{"formula": "rhombohedral ordered CdTe0.25Se0.75", "sg": "#160", "xc": "r2SCAN with spin–orbit coupling", "remark": "The undoped crystal's own electrons and holes change the coefficient by 10 μV/K or more up to 10¹⁹ per cm³ at 600 K and up to 10¹⁹ at 900 K, and the second set's often at heavier doping and lower temperature too. Those values, of which some even have their sign reversed, hang on the gap, and on giving electrons and holes the same relaxation time. r2SCAN usually makes a gap too narrow. HSE06 gives these bands a gap of 0.63 eV", "intrinsic charge-carrier density (n_i, 300 K) [cm^-3]": 1.6e+16, "intrinsic charge-carrier density (n_i, 600 K) [cm^-3]": 6.1e+17, "intrinsic charge-carrier density (n_i, 900 K) [cm^-3]": 2.7e+18}
{"formula": "monoclinic La2ZnPdO6", "sg": "#14", "xc": "r2SCAN with spin–orbit coupling", "intrinsic charge-carrier density (n_i, 900 K) [cm^-3]": 2.2e+16}